ZrPtAu [I4mm] was studied in r2SCAN, where its heat of formation equals -0.96 eV/atom. Within r2SCAN, Sc6Ti20IrN27 [Fm-3m] is found to have a heat of formation of -1.87 eV/atom.